Computed values

formula  case  theory  remark  result
gas-phase silylation reaction AlF₃ + SiH₄ → Al(SiH₃)F₂ + HF  -  transition-state theory with Eckart tunneling on PBE0-D3(BJ)//ωB97X-D3(BJ)  not checked against measurements  log₁₀[k_∞(100 °C)/(cm³ molec⁻¹ s⁻¹)] -31.5; log₁₀[k_∞(200 °C)/(cm³ molec⁻¹ s⁻¹)] -27.3; log₁₀[k_∞(300 °C)/(cm³ molec⁻¹ s⁻¹)] -24.6; log₁₀[k_∞(400 °C)/(cm³ molec⁻¹ s⁻¹)] -22.6
SiF₄ + Zn(C₂H₅)₂ → SiF₃CH₂CH₃ + Zn(C₂H₅)F (gas-phase ligand exchange)  -  transition-state theory with Eckart tunneling on PW6B95-D3(BJ)//ωB97X-D3(BJ)  not checked against measurements  log₁₀[k_∞(100 °C)/(cm³ molec⁻¹ s⁻¹)] -25.0; log₁₀[k_∞(200 °C)/(cm³ molec⁻¹ s⁻¹)] -22.8; log₁₀[k_∞(300 °C)/(cm³ molec⁻¹ s⁻¹)] -21.4; log₁₀[k_∞(400 °C)/(cm³ molec⁻¹ s⁻¹)] -20.4
CrO₂Cl + HCl abstraction channel of the gas-phase H + CrO₂Cl₂ reaction  -  transition-state theory with Eckart tunneling on ωB97M-V//ωB97X-D3(BJ)  not checked against measurements  log₁₀[k_∞(100 °C)/(cm³ molec⁻¹ s⁻¹)] -13.0; log₁₀[k_∞(200 °C)/(cm³ molec⁻¹ s⁻¹)] -12.4; log₁₀[k_∞(300 °C)/(cm³ molec⁻¹ s⁻¹)] -12.0; log₁₀[k_∞(400 °C)/(cm³ molec⁻¹ s⁻¹)] -11.7
vapor-phase conversion of RhCl(CO)₂ into Rh(SiH₂Cl)Cl₂(CO)₂ via SiH₂Cl₂ oxidative addition  -  transition-state theory with Eckart tunneling on PBE0-D3(BJ)//ωB97X-D3(BJ)  the same calculation in ωB97M-V missed its lab check on rates; overstated, as the saddle lies below the reactants; may be far slower at low pressure  log₁₀[k_∞(100 °C)/(cm³ molec⁻¹ s⁻¹)] -11.5; log₁₀[k_∞(200 °C)/(cm³ molec⁻¹ s⁻¹)] -12.4; log₁₀[k_∞(300 °C)/(cm³ molec⁻¹ s⁻¹)] -12.9; log₁₀[k_∞(400 °C)/(cm³ molec⁻¹ s⁻¹)] -13.2
vapor-phase conversion of HfF₄ and SiH₃ into HfF₃ and SiH₃F by an abstraction mechanism  -  transition-state theory with Eckart tunneling on r2SCAN-D4//ωB97X-D3(BJ)  not checked against measurements; strong spin-orbit coupling is left out  log₁₀[k_∞(100 °C)/(cm³ molec⁻¹ s⁻¹)] -17.7; log₁₀[k_∞(200 °C)/(cm³ molec⁻¹ s⁻¹)] -16.6; log₁₀[k_∞(300 °C)/(cm³ molec⁻¹ s⁻¹)] -15.9; log₁₀[k_∞(400 °C)/(cm³ molec⁻¹ s⁻¹)] -15.3
Al(C₂H₅)₃ + Si₂H₆ → AlH(C₂H₅)₂ + CH₃CH₂SiH₂SiH₃ (gas-phase ligand exchange)  -  transition-state theory with Eckart tunneling on ωB97M-V//ωB97X-D3(BJ)  not checked against measurements  log₁₀[k_∞(100 °C)/(cm³ molec⁻¹ s⁻¹)] -27.4; log₁₀[k_∞(200 °C)/(cm³ molec⁻¹ s⁻¹)] -24.9; log₁₀[k_∞(300 °C)/(cm³ molec⁻¹ s⁻¹)] -23.2; log₁₀[k_∞(400 °C)/(cm³ molec⁻¹ s⁻¹)] -21.9
GeCl₄ + SiH(CH₃)₃ → GeHCl₃ + SiCl(CH₃)₃ (gas-phase ligand exchange)  -  transition-state theory with Eckart tunneling on ωB97M-V//ωB97X-D3(BJ)  not checked against measurements  log₁₀[k_∞(100 °C)/(cm³ molec⁻¹ s⁻¹)] -34.5; log₁₀[k_∞(200 °C)/(cm³ molec⁻¹ s⁻¹)] -30.2; log₁₀[k_∞(300 °C)/(cm³ molec⁻¹ s⁻¹)] -27.4; log₁₀[k_∞(400 °C)/(cm³ molec⁻¹ s⁻¹)] -25.4
BCl₃ + SiH₃N(CH₃)₂ → BCl₂N(CH₃)₂ + SiH₃Cl (gas-phase ligand exchange)  -  transition-state theory with Eckart tunneling on r2SCAN-D4//ωB97X-D3(BJ)  not checked against measurements; overstated, as the saddle lies below the reactants  log₁₀[k_∞(100 °C)/(cm³ molec⁻¹ s⁻¹)] -13.1; log₁₀[k_∞(200 °C)/(cm³ molec⁻¹ s⁻¹)] -13.6; log₁₀[k_∞(300 °C)/(cm³ molec⁻¹ s⁻¹)] -13.9; log₁₀[k_∞(400 °C)/(cm³ molec⁻¹ s⁻¹)] -14.1
bimolecular gas-phase insertion step SiF₂ + SiHCl₃ → SiHCl₂SiClF₂  -  transition-state theory with Eckart tunneling on ωB97M-V//ωB97X-D3(BJ)  this method missed its lab check on rates; may be far slower at low pressure  log₁₀[k_∞(100 °C)/(cm³ molec⁻¹ s⁻¹)] -24.9; log₁₀[k_∞(200 °C)/(cm³ molec⁻¹ s⁻¹)] -22.7; log₁₀[k_∞(300 °C)/(cm³ molec⁻¹ s⁻¹)] -21.3; log₁₀[k_∞(400 °C)/(cm³ molec⁻¹ s⁻¹)] -20.2
vapor-phase conversion of Co(CO)₃ into Co(C₂H₅)I(CO)₃ via CH₃CH₂I oxidative addition  -  transition-state theory with Eckart tunneling on ωB97M-V//ωB97X-D3(BJ)  this method missed its lab check on rates; may be far slower at low pressure; backside and radical paths weren't searched  log₁₀[k_∞(100 °C)/(cm³ molec⁻¹ s⁻¹)] -24.1; log₁₀[k_∞(200 °C)/(cm³ molec⁻¹ s⁻¹)] -22.1; log₁₀[k_∞(300 °C)/(cm³ molec⁻¹ s⁻¹)] -20.8; log₁₀[k_∞(400 °C)/(cm³ molec⁻¹ s⁻¹)] -19.8
gas-phase abstraction Ir(MeCp)(chd) + NH2 → Ir(cyclo[C(CH2)CHCHCHCH])(chd) + NH3  chd: 1,3-cyclohexadiene  transition-state theory with Eckart tunneling on ωB97M-V//ωB97X-D3(BJ)  not checked against measurements  log₁₀[k_∞(100 °C)/(cm³ molec⁻¹ s⁻¹)] -17.1; log₁₀[k_∞(200 °C)/(cm³ molec⁻¹ s⁻¹)] -16.6; log₁₀[k_∞(300 °C)/(cm³ molec⁻¹ s⁻¹)] -16.1; log₁₀[k_∞(400 °C)/(cm³ molec⁻¹ s⁻¹)] -15.7
the gas-phase protolysis SiCl4 + HCOOH → SiCl3OCHO + HCl  -  transition-state theory with Eckart tunneling on r2SCAN-D4//ωB97X-D3(BJ)  the same calculation in ωB97M-V missed its lab check on rates  log₁₀[k_∞(100 °C)/(cm³ molec⁻¹ s⁻¹)] -24.0; log₁₀[k_∞(200 °C)/(cm³ molec⁻¹ s⁻¹)] -22.0; log₁₀[k_∞(300 °C)/(cm³ molec⁻¹ s⁻¹)] -20.7; log₁₀[k_∞(400 °C)/(cm³ molec⁻¹ s⁻¹)] -19.7
gas-phase oxidative addition Ru(tmm)(CO)2 + CH3CH2I → Ru(C2H5)(tmm)I(CO)2  tmm: trimethylenemethane  transition-state theory with Eckart tunneling on PBE0-D3(BJ)//ωB97X-D3(BJ)  the same calculation in ωB97M-V missed its lab check on rates; may be far slower at low pressure; backside and radical paths weren't searched  log₁₀[k_∞(100 °C)/(cm³ molec⁻¹ s⁻¹)] -23.1; log₁₀[k_∞(200 °C)/(cm³ molec⁻¹ s⁻¹)] -21.5; log₁₀[k_∞(300 °C)/(cm³ molec⁻¹ s⁻¹)] -20.4; log₁₀[k_∞(400 °C)/(cm³ molec⁻¹ s⁻¹)] -19.6
gas-phase silylation reaction NbI₅ + SiH₄ → Nb(SiH₃)I₄ + HI  -  transition-state theory with Eckart tunneling on PBE0-D3(BJ)//ωB97X-D3(BJ)  not checked against measurements  log₁₀[k_∞(100 °C)/(cm³ molec⁻¹ s⁻¹)] -24.7; log₁₀[k_∞(200 °C)/(cm³ molec⁻¹ s⁻¹)] -22.3; log₁₀[k_∞(300 °C)/(cm³ molec⁻¹ s⁻¹)] -20.8; log₁₀[k_∞(400 °C)/(cm³ molec⁻¹ s⁻¹)] -19.6
protolytic elimination of HCl from SnCl₄ + CH₃OH to form Sn(CH₃O)Cl₃ in the gas phase  -  transition-state theory with Eckart tunneling on PBE0-D3(BJ)//ωB97X-D3(BJ)  the same calculation in ωB97M-V missed its lab check on rates  log₁₀[k_∞(100 °C)/(cm³ molec⁻¹ s⁻¹)] -20.1; log₁₀[k_∞(200 °C)/(cm³ molec⁻¹ s⁻¹)] -18.7; log₁₀[k_∞(300 °C)/(cm³ molec⁻¹ s⁻¹)] -17.8; log₁₀[k_∞(400 °C)/(cm³ molec⁻¹ s⁻¹)] -17.1
addition MoOCl₄(g) + CH₃OH(g) → Mo(CH₃O)(OH)Cl₄(g)  -  transition-state theory with Eckart tunneling on PW6B95-D3(BJ)//ωB97X-D3(BJ) (ωB97X-V for some structures)  not checked against measurements; may be far slower at low pressure  log₁₀[k_∞(100 °C)/(cm³ molec⁻¹ s⁻¹)] -26.5; log₁₀[k_∞(200 °C)/(cm³ molec⁻¹ s⁻¹)] -24.1; log₁₀[k_∞(300 °C)/(cm³ molec⁻¹ s⁻¹)] -22.4; log₁₀[k_∞(400 °C)/(cm³ molec⁻¹ s⁻¹)] -21.2
gas-phase reaction RuCp2 + C6H5OH → Ru(OC6H5)Cp + CpH  second reactant: a molecular model of a phenolic hydroxyl; surface modeled: an oxidised carbon mask, or a resist  transition-state theory with Eckart tunneling on PW6B95-D3(BJ)//ωB97X-D3(BJ)  not checked against measurements  log₁₀[k_∞(100 °C)/(cm³ molec⁻¹ s⁻¹)] -41.2; log₁₀[k_∞(200 °C)/(cm³ molec⁻¹ s⁻¹)] -35.5; log₁₀[k_∞(300 °C)/(cm³ molec⁻¹ s⁻¹)] -31.9; log₁₀[k_∞(400 °C)/(cm³ molec⁻¹ s⁻¹)] -29.3
the gas-phase abstraction BCl3 + SiH3 → BCl2 + SiH3Cl  -  transition-state theory with Eckart tunneling on PBE0-D3(BJ)//ωB97X-D3(BJ)  -  log₁₀[k_∞(100 °C)/(cm³ molec⁻¹ s⁻¹)] -18.7; log₁₀[k_∞(200 °C)/(cm³ molec⁻¹ s⁻¹)] -17.5; log₁₀[k_∞(300 °C)/(cm³ molec⁻¹ s⁻¹)] -16.7; log₁₀[k_∞(400 °C)/(cm³ molec⁻¹ s⁻¹)] -16.1
gas-phase protolysis Si(CH3)3(N(CH3)2) + CH3OH → Si(CH3)2(N(CH3)2)(OCH3) + CH4  -  transition-state theory with Eckart tunneling on PBE0-D3(BJ)//ωB97X-D3(BJ)  the same calculation in ωB97M-V missed its lab check on rates  log₁₀[k_∞(100 °C)/(cm³ molec⁻¹ s⁻¹)] -39.3; log₁₀[k_∞(200 °C)/(cm³ molec⁻¹ s⁻¹)] -34.3; log₁₀[k_∞(300 °C)/(cm³ molec⁻¹ s⁻¹)] -30.9; log₁₀[k_∞(400 °C)/(cm³ molec⁻¹ s⁻¹)] -28.5
Rh(CH₂CHCH₂)₃ + AlI₃ → Rh(CH₂CHCH₂)₂I + Al(CH₂CHCH₂)I₂ (gas-phase ligand exchange)  -  transition-state theory with Eckart tunneling on PBE0-D3(BJ)//ωB97X-D3(BJ)  not checked against measurements; overstated, as the saddle lies below the reactants  log₁₀[k_∞(100 °C)/(cm³ molec⁻¹ s⁻¹)] -13.4; log₁₀[k_∞(200 °C)/(cm³ molec⁻¹ s⁻¹)] -12.4; log₁₀[k_∞(300 °C)/(cm³ molec⁻¹ s⁻¹)] -12.7; log₁₀[k_∞(400 °C)/(cm³ molec⁻¹ s⁻¹)] -13.2
AlH(CH₃)₂ + SiH₂I₂ → Al(CH₃)₂I + SiH₃I (gas-phase ligand exchange)  -  transition-state theory with Eckart tunneling on PBE0-D3(BJ)//ωB97X-D3(BJ)  not checked against measurements; overstated, as the saddle lies below the reactants  log₁₀[k_∞(100 °C)/(cm³ molec⁻¹ s⁻¹)] -13.1; log₁₀[k_∞(200 °C)/(cm³ molec⁻¹ s⁻¹)] -13.4; log₁₀[k_∞(300 °C)/(cm³ molec⁻¹ s⁻¹)] -13.7; log₁₀[k_∞(400 °C)/(cm³ molec⁻¹ s⁻¹)] -13.8
the gas-phase reaction HfCl4 + SiF(OSiH3)3 → HfCl3F + SiCl(OSiH3)3  second reactant: a molecular model of a fluoride; surface modeled: silica  transition-state theory with Eckart tunneling on PW6B95-D3(BJ)//ωB97X-D3(BJ)  not checked against measurements; another of the model's groups binds in the highest saddle, which may lie too low  log₁₀[k_∞(100 °C)/(cm³ molec⁻¹ s⁻¹)] -21.6; log₁₀[k_∞(200 °C)/(cm³ molec⁻¹ s⁻¹)] -20.5; log₁₀[k_∞(300 °C)/(cm³ molec⁻¹ s⁻¹)] -19.7; log₁₀[k_∞(400 °C)/(cm³ molec⁻¹ s⁻¹)] -19.1
gas-phase ligand exchange Ni(CH2CHCH2)Cp + SiH2Cl2 → NiCpCl + SiH2ClCH2CHCH2  -  transition-state theory with Eckart tunneling on r2SCAN-D4//ωB97X-D3(BJ)  not checked against measurements; needs a change of spin, so may be far slower  log10 of the high-pressure rate constant k_∞ (cm³ molecule⁻¹ s⁻¹) on the triplet potential energy surface at T = 100 °C -29.4; log10 of the high-pressure rate constant k_∞ (cm³ molecule⁻¹ s⁻¹) on the triplet potential energy surface at T = 200 °C -26.3; log10 of the high-pressure rate constant k_∞ (cm³ molecule⁻¹ s⁻¹) on the triplet potential energy surface at T = 300 °C -24.2; log10 of the high-pressure rate constant k_∞ (cm³ molecule⁻¹ s⁻¹) on the triplet potential energy surface at T = 400 °C -22.7
gas-phase reaction HfCl4 + Si(NH2)3 → HfCl3 + SiCl(NH2)3  second reactant: a molecular model of a K centre, which is a threefold Si with an unpaired electron; surface modeled: silicon nitride  transition-state theory with Eckart tunneling on ωB97M-V//ωB97X-D3(BJ)  not checked against measurements; in ωB97M-V at 300 °C it's limited by collisions, so only an upper bound; the pair has a much lower bound form, so the molecule may stay on the site instead; another of the model's groups binds in the highest saddle, which may lie too low; overstated, as the saddle lies below the reactants; the pair may be trapped as a complex; strong spin-orbit coupling is left out  log₁₀[k_∞(100 °C)/(cm³ molec⁻¹ s⁻¹)] -9.6; log₁₀[k_∞(200 °C)/(cm³ molec⁻¹ s⁻¹)] -9.5; log₁₀[k_∞(300 °C)/(cm³ molec⁻¹ s⁻¹)] -9.7; log₁₀[k_∞(400 °C)/(cm³ molec⁻¹ s⁻¹)] -10.4
vapor-phase conversion of MoO₂Cl₂ and CH₃ into MoO₂Cl and CH₃Cl by an abstraction mechanism  -  transition-state theory with Eckart tunneling on PW6B95-D3(BJ)//ωB97X-D3(BJ)  not checked against measurements  log₁₀[k_∞(100 °C)/(cm³ molec⁻¹ s⁻¹)] -19.3; log₁₀[k_∞(200 °C)/(cm³ molec⁻¹ s⁻¹)] -18.0; log₁₀[k_∞(300 °C)/(cm³ molec⁻¹ s⁻¹)] -17.1; log₁₀[k_∞(400 °C)/(cm³ molec⁻¹ s⁻¹)] -16.4
gas-phase oxidative addition MoHCp(CO)2 + NH3 → MoH2(NH2)Cp(CO)2  -  transition-state theory with Eckart tunneling on r2SCAN-D4//ωB97X-D3(BJ)  the same calculation in ωB97M-V missed its lab check on rates; may be far slower at low pressure; the pair may be trapped as a complex  log₁₀[k_∞(100 °C)/(cm³ molec⁻¹ s⁻¹)] -15.1; log₁₀[k_∞(200 °C)/(cm³ molec⁻¹ s⁻¹)] -14.8; log₁₀[k_∞(300 °C)/(cm³ molec⁻¹ s⁻¹)] -14.5; log₁₀[k_∞(400 °C)/(cm³ molec⁻¹ s⁻¹)] -14.3
the gas-phase silylation SiHCl3 + SiH4 → SiH3SiHCl2 + HCl  -  transition-state theory with Eckart tunneling on PW6B95-D3(BJ)//ωB97X-D3(BJ)  not checked against measurements  log₁₀[k_∞(100 °C)/(cm³ molec⁻¹ s⁻¹)] -46.3; log₁₀[k_∞(200 °C)/(cm³ molec⁻¹ s⁻¹)] -39.2; log₁₀[k_∞(300 °C)/(cm³ molec⁻¹ s⁻¹)] -34.5; log₁₀[k_∞(400 °C)/(cm³ molec⁻¹ s⁻¹)] -31.1
bimolecular gas-phase insertion step SiCl₂ + SiHCl₃ → SiHCl₂SiCl₃  -  transition-state theory with Eckart tunneling on ωB97M-V//ωB97X-D3(BJ)  this method missed its lab check on rates; may be far slower at low pressure  log₁₀[k_∞(100 °C)/(cm³ molec⁻¹ s⁻¹)] -22.7; log₁₀[k_∞(200 °C)/(cm³ molec⁻¹ s⁻¹)] -21.1; log₁₀[k_∞(300 °C)/(cm³ molec⁻¹ s⁻¹)] -20.0; log₁₀[k_∞(400 °C)/(cm³ molec⁻¹ s⁻¹)] -19.2
the gas-phase protolysis ZrCl4 + H2O2 → Zr(OOH)Cl3 + HCl  -  transition-state theory with Eckart tunneling on CCSD(T)//ωB97X-D3(BJ)  the same calculation in ωB97M-V missed its lab check on rates; its basis overbinds saddles with such heavy atoms, so the barrier is probably too low  log₁₀[k_∞(100 °C)/(cm³ molec⁻¹ s⁻¹)] -13.6; log₁₀[k_∞(200 °C)/(cm³ molec⁻¹ s⁻¹)] -13.7; log₁₀[k_∞(300 °C)/(cm³ molec⁻¹ s⁻¹)] -13.7; log₁₀[k_∞(400 °C)/(cm³ molec⁻¹ s⁻¹)] -13.6
the gas-phase ligand exchange AlCl3 + SiH2I2 → AlCl2I + SiH2ClI  -  transition-state theory with Eckart tunneling on r2SCAN-D4//ωB97X-D3(BJ)  not checked against measurements  log₁₀[k_∞(100 °C)/(cm³ molec⁻¹ s⁻¹)] -19.9; log₁₀[k_∞(200 °C)/(cm³ molec⁻¹ s⁻¹)] -18.9; log₁₀[k_∞(300 °C)/(cm³ molec⁻¹ s⁻¹)] -18.1; log₁₀[k_∞(400 °C)/(cm³ molec⁻¹ s⁻¹)] -17.6
ReF₆ + Si₂H₆ → ReHF₅ + SiH₃SiH₂F (gas-phase ligand exchange)  -  transition-state theory with Eckart tunneling on PW6B95-D3(BJ)//ωB97X-D3(BJ)  not checked against measurements; strong spin-orbit coupling is left out  log₁₀[k_∞(100 °C)/(cm³ molec⁻¹ s⁻¹)] -23.9; log₁₀[k_∞(200 °C)/(cm³ molec⁻¹ s⁻¹)] -21.9; log₁₀[k_∞(300 °C)/(cm³ molec⁻¹ s⁻¹)] -20.5; log₁₀[k_∞(400 °C)/(cm³ molec⁻¹ s⁻¹)] -19.5
the gas-phase ligand exchange Rh(CH2CHCH2)3 + Al(CH3)3 → Rh(CH2CHCH2)2(CH3) + Al(CH2CHCH2)(CH3)2  -  transition-state theory with Eckart tunneling on PW6B95-D3(BJ)//ωB97X-D3(BJ)  not checked against measurements; part of the path wasn't followed, so the barrier may be higher; a lower saddle may exist  log₁₀[k_∞(100 °C)/(cm³ molec⁻¹ s⁻¹)] -24.0; log₁₀[k_∞(200 °C)/(cm³ molec⁻¹ s⁻¹)] -22.4; log₁₀[k_∞(300 °C)/(cm³ molec⁻¹ s⁻¹)] -21.4; log₁₀[k_∞(400 °C)/(cm³ molec⁻¹ s⁻¹)] -20.6